Ca2PtSe in R-3m / r²SCAN / volume per atom: 25.5 Å3/atom
BaRh2GaAs in I4mm, ε_biax = +1% in the (100) plane, all other strains zero / SevenNet-0 (machine-learned potential) (remark: without LO-TO splitting) / top zone-centre optical mode: 221 cm^-1
Ti2MoCN2 in I4/mmm / PBEsol / compression modulus: 314 GPa
Rh2In2Sn in P-3m1, +3% biaxial strain in the (0001) plane / LDA / calculated electronic band gap: 0.00 eV
Sr2Ca2Bi2S in I4/mmm, [001] axis strained uniaxially by -1.5% / PBEsol / volume per atom: 32.5 Å3/atom
Hf3MoC4 in Pmmm / LDA / calculated electronic band gap: 0.00 eV
Ca6Se3O2 in C2/m, -0.5% isotropic strain within the (001) plane / PET-MAD-S 1.6 (machine-learned potential) / softest optical mode frequency at q = 0 (negative if unstable): 43.48 cm^-1
Co7Cu in Fm-3m / r²SCAN / DOS spin polarization near EF: -68.36 % / highest spin magnetic moment among all atomic sites: 1.932 μ_B